Calculated properties

the reaction Hf(HCl)(NH2)Cl3* → Hf(NH2)Cl3* + HCl* on Hf/N-terminated HfN(100) / rev-vdW-DF2 (remark: this method missed its lab check; the program warned about an electronic state; freeing the products takes more than this barrier; a reactant or product has no intact minimum) / activation barrier from the adsorbed reactant 0.20 eV
Heusler Pd2ZrAl [Fm-3m] / RPBE (remark: not checked against measurements; the lattice has imaginary phonons at 295 K in one or more functionals) / ballistic conductance per area (across the (001) plane) 0.595 ×10¹⁵ S/m² / ballistic conductance per area (across the (110) plane) 0.657 ×10¹⁵ S/m² / ballistic conductance per area (across the (111) plane) 0.707 ×10¹⁵ S/m² / ballistic conductance per area (mean over all planes) 0.661 ×10¹⁵ S/m²
ordered Hf0.5Zr0.5O2 [Pc], Zn in an interstitial position, an ordered alloy, in the lowest form on its migration path / PBEsol (remark: a rival form or path lies close; not checked against measurements) / lowest principal value of the elastic dipole (positive if it expands the crystal) (charge +2, Fermi level at the valence band top) 10.7 eV / middle principal value of the elastic dipole (positive if it expands the crystal) (charge +2, Fermi level at the valence band top) 11.7 eV / highest principal value of the elastic dipole (positive if it expands the crystal) (charge +2, Fermi level at the valence band top) 22.3 eV
bare amorphous InGaZnO4 substrate, O atom (bonded to C; one of 5 alike) of intact adsorbed dicobalt hexacarbonyl tert-butylacetylene, coverage 0.86 per nm² / PBEsol ΔSCF on r²SCAN+rVV10 geometries (remark: not checked against measurements; one small patch, and a learned potential made the glass; less sure, as electrons probably drifted into a level that the hole pulls down) / core-level O 1s binding-energy shift (relative to O bonded to C in gaseous CCTBA) -0.15 eV
thermal ALD of CoSi2 on its own Si-terminated (111) face with [CoCl2(tmeda)] in the first half-cycle and SiH3Cl in the second, doses: 10 Pa for 2 s then 100 Pa for 10 s, with 5 s purges, tmeda: tetramethylethylenediamine / a mean-field microkinetic model on rev-vdW-DF2 (worse than guessing on published processes) (remark: this model missed its lab check; growth from the precursor alone may be false; the precursor already loosens a ligand as it lands; the model has no sink for the precursor's carbon, so any that stays limits growth; some by-products' volatility is assumed; saturation is unsure, as dense layers rebuild the surface; the precursor may go on decomposing, so the real window may end far lower; a dose's limit may be the assumed depth at some temperatures) / lowest temperature of the ALD window (scanned from 50 to 400 °C) 200 °C
amorphous In-Ga-Zn oxide (In:Ga:Zn = 1:3:6), Zn atom (neighbours O at 1.90, 1.93, 1.99 and 2.06 Å; nearest metal Ga at 2.71 Å; 4.25 Å from the defect) at an O vacancy (charge +1; the missing O was bonded to 2 Ga and 2 Zn; nearest metals Ga at 1.9 Å, Zn at 2.4 Å, Zn at 2.4 Å, Ga at 2.7 Å and Ga at 3.5 Å) / r2SCAN (remark: not checked against measurements; a learned potential made the glass; the isotropic part lacks core polarization; this form is never the stable one in HSE06) / isotropic ⁶⁷Zn hyperfine coupling 6.0 MHz / principal ⁶⁷Zn hyperfine value (smallest in size) 5.3 MHz / principal ⁶⁷Zn hyperfine value (middle in size) 5.7 MHz / principal ⁶⁷Zn hyperfine value (largest in size) 6.9 MHz
gas-phase reaction AuMe3(SMe2) → AuMe3 + Me2S / ωB97M-V//PBE0-D3(BJ) (remark: this method missed its lab check) / bond dissociation enthalpy at 298 K 118.3 kJ/mol / Gibbs energy of reaction at 298 K and 1 bar 66 kJ/mol / Gibbs energy of reaction at 500 K and 1 bar 31 kJ/mol / Gibbs energy of reaction at 700 K and 1 bar -3 kJ/mol
first transition state in the aqueous cleavage of the Hf-N bond of Hf(NH2)3-NHHf(NH2)3 (a cluster model of a nitrogen-rich nitride of Hf) by HF, 3 further explicit waters, etchant at 1 mol/L, a path on which the metal first binds the new group; at this point: Hf-F forms / ωB97M-V/SMD//B3LYP-D4 / Hf-N Wiberg bond order (bond to the leaving group) 0.49 / intrinsic atomic orbital charge on the central Hf 1.54 e / intrinsic atomic orbital charge on the leaving N -0.96 e / Hf-F Wiberg bond order (forming bond) 0.04